DFT results

gaseous GeOBr, name: bromooxogermanium by binary-encounter-Bethe (BEB) theory on Hartree-Fock orbitals with an ωB97M-V threshold (remark: not checked against measurements; its ionization threshold is unsure) => total electron-impact ionization cross section at 100 eV 7.66 Å², total electron-impact ionization cross section at 200 eV 5.92 Å², total electron-impact ionization cross section at 500 eV 3.41 Å², total electron-impact ionization cross section at 1000 eV 2.05 Å²
Mo/N-terminated β-Mo<sub>2</sub>N(001) with adsorbed Mo(NH<sub>3</sub>)Br by optB88-vdW//rev-vdW-DF2 (remark: the same calculation in rev-vdW-DF2 missed its lab check) => formation energy (against Mo(s), HBr(g), NH3(g) and H2(g)) -1.82 eV
gas-phase reaction HfCpCl3 + SiF(OSiH3)3 → HfCl3F + Si(OSiH3)3(cyclo[CHCHCHCHCH]), second reactant: a molecular model of a fluoride; surface modeled: silica by ωB97M-V//ωB97X-D3(BJ) => Eckart tunneling factor at the highest transition state (100 °C) 1, Eckart tunneling factor at the highest transition state (200 °C) 1, Eckart tunneling factor at the highest transition state (300 °C) 1, Eckart tunneling factor at the highest transition state (400 °C) 1
hydroxylated monoclinic ZrO2(-111), with 4.5 bridging OH per nm², reaction C4H12NOSi* + H2 → C4H13NOSi + H* at a full inhibitor layer of bis(dimethylamino)dimethylsilane (bound by SiMe2(NMe2)2 + H* → SiC4H12N* + C2H7N; 2.3 per nm²), 1.33 nm² cell, gas at 10 Pa by transition-state theory on ωB97M-V//r2SCAN+rVV10 (remark: r2SCAN+rVV10 missed its lab check on layers' densities and losses; a higher saddle may lie on the way; other bonds change too; with estimated vibrations) => log10 of the net rate per site in s⁻¹, ignoring competing reactions (150 °C) -24.5, log10 of the net rate per site in s⁻¹, ignoring competing reactions (250 °C) -18.1, log10 of the net rate per site in s⁻¹, ignoring competing reactions (350 °C) -13.7, log10 of the net rate per site in s⁻¹, ignoring competing reactions (450 °C) -10.8
elementary step COH* → OH* + C* on CoSi<sub>2</sub>(110) with mixed Co/Si termination by rev-vdW-DF2 (remark: this method missed its lab check; the surface itself rearranges) => activation barrier from the adsorbed reactant 1.10 eV
gallium-doped AlN, hexagonal BN-like polymorph with planarity enforced, 50% cation-site doping, stress-free, Al<sub>24</sub>Ga<sub>24</sub>N<sub>48</sub> SQS supercell, one configuration by r2SCAN+rVV10 => lattice constant a 3.295 Å, lattice constant c 4.415 Å
the aqueous cleavage of the Si-Si bond of SiH(SiH3)2-SiH3 (a cluster model of silicon) by F⁻, 3 further explicit waters, etchant at 1 mol/L, direct path with no adduct by ωB97M-V/C-PCM//B3LYP-D4 (remark: this method missed its lab check) => Gibbs energy of the reactant complex relative to the separated reactants (25 °C) 36.9 kJ/mol, Gibbs energy of the first transition state relative to the separated reactants (Si-F forms, Si-O forms and Si-Si breaks, 25 °C) 114.8 kJ/mol, Gibbs energy of the intermediate relative to the separated reactants (with the bond broken and a new group on the center, 25 °C) 99.0 kJ/mol, Gibbs energy of the second transition state relative to the separated reactants (H transfer, 25 °C) 102.7 kJ/mol, Gibbs energy of the product complex relative to the separated reactants (25 °C) -19.5 kJ/mol
a single Al adatom on Ni(111) by RPBE (remark: the same calculation in r2SCAN+rVV10 missed its lab check on barriers) => hopping diffusion barrier in the easiest direction 0.069 eV